formula	space group	system	functional	result
Ti8Si7Ge	P2/m	-	r2SCAN	lattice constant a 7.628 Å; lattice constant b 3.649 Å; lattice constant c 8.363 Å
Bi2Sb2SeTe5	R3m	Pb substituting for Bi (site 1 of 2), 25% Pb	PBE+D3(BJ)	lattice constant a 4.268 Å; lattice constant c 59.37 Å; mean distance from the doped site to its 6 nearest neighbours 3.171 Å; change in volume per atom -0.948 %